Calculated properties

| Compound | Space group | Functional | Result |
|---|---|---|---|
| tetragonal Mn-Al compound Mn₃Al | No. 139 | r2SCAN | density 5.94 g/cm^3; signed distance to the hull of all other phases (positive above) -24 meV atom⁻¹; cohesive energy (E_coh) 3.51 eV atom⁻¹; electronic DOS g(E_F) 0.54 per eV per atom |
| tetragonal ScGe₃N₅ | No. 87 | r2SCAN | atomic volume 13.4 A^3/atom |